DFT results

| formula | space group | system | theory | remark | result |
|---|---|---|---|---|---|
| Ga$_{3}$NAsSb | Cm | - | GGA-PBEsol | - | bulk modulus B 79 GPa |
| Hf2AlGe4 | P-4m2 | Nb substituting for Hf, 1 in 8 | SG4 | doubtful: it includes the strain energy of another functional's geometry | ΔE$_{sub}$ 0.48 eV |